Calculated properties

Task: estimate the rev-vdW-DF2 result for SiH4 on Ir(211) with 1.6 hfac nm⁻² preadsorbed (1.82 nm² cell, hfac: hexafluoroacetylacetonate) (remark: it may split as it lands).
Answer: Si-H bond length of the adsorbed species 1.49 Å